Simulation summary

PBE+rVV10L gives Na2AgCu3Cl6 (space group P31m) (remark: doubtful: it includes the strain energy of another functional's geometry) an enthalpy of mixing ΔH_mix from the P3m1 end members AgCuCl2 and NaCuCl2 of -3.895 meV per atom.